Computed values

[PBE] Ni3Cd2Sn2 (110) [#12], 7.7 Å film: surface energy = 1.01 J/m²
[WC] SnPb2Se2Te (100) [#71], 8.7 Å film: electron affinity = 3.78 eV
[PW91] AgRhO2 (10-10) [#194], 5.3 Å film: electron affinity = 4.49 eV
[PET-MAD-S 1.6 (machine-learned potential)] ordered Ga0.5Al0.5Sb [#6], Vac_Al^{0} (site 1 of 3), 24-atom cell, from the pure elements: formation energy = 2.66 eV
[PBEsol] B1 HfN (110), 12.7 Å film: work function = 3.70 eV; vs measured: HfN (Fm-3m): work function = 3.7 eV
[r²SCAN] ordered Mg0.375Zn0.625Te [#25]: calculated widest gap near the Fermi level = 1.995 eV, calculated gap between filled and empty levels = 1.995 eV
[r²SCAN] CuAl3 [R-3m], (010) surface, 4.2 Å film (remark: doubtful: it includes the strain energy of another functional's geometry): surface energy = 1.18 J/m²
[r2SCAN+D3(BJ)-ATM] Y3Sc2InP6 [#156], P_Y^{0} (site 3 of 3), 48-atom cell: density of states within about 0.4 eV of the Fermi level = 0.164 states/eV per atom
[LDA] ordered Zr0.25Ti0.75N [#65]: density of states within about 0.4 eV of the Fermi level = 0.411 states/eV per atom
[PBEsol] In3GaAlSb5 [#160], Pb_In (site 2 of 3), 1 in 12: substitution energy = 0.87 eV
[PBE] GeAsSe, sheet: ionization energy = 5.66 eV
[PBE] Cd7HgSe6Te2 [Amm2]: calculated widest gap near the Fermi level = 0.287 eV, calculated gap between filled and empty levels = 0.287 eV